Simulation summary

- indium gallium sulfide InGaS3 (space group Cmc21): an optimally tuned hybrid (PBE-based, with a spin-orbit correction) calculated Eg,dir − Eg,fund (OT hybrid functional) 0.15 eV
- gallium(II) selenide (space group Pnnm): r²SCAN shear modulus 15 GPa, elastic modulus 41 GPa
- zirconium copper nitride Zr3CuN (space group Cmcm): r²SCAN shear modulus 74 GPa, elastic modulus 192 GPa
- Ca3NCl3 (space group I4132): r²SCAN mass density 2.58 g/cm^3, energy relative to the most stable decomposition products 14 meV/atom, atomisation energy per atom 4.34 eV/atom